Computed values

Compound & Space group & Functional & Result \\
\hline
NaCaMnO4 & #63 & r²SCAN+U & total magnetic moment per atom 0.0 μB per atom \\
Zr2TaZn & #123 & r²SCAN & average QTAIM charge of Zr 0.96 e; average QTAIM charge of Ta -0.90 e; average QTAIM charge of Zn -1.03 e \\